Formula	Symmetry	Theory	Mean nearest-neighbour (NN) separation for nitrogen [Å]	Mean nearest-neighbour (NN) separation for arsenic [Å]
Si2AsN3	P21, no. 4	r²SCAN	1.550	1.933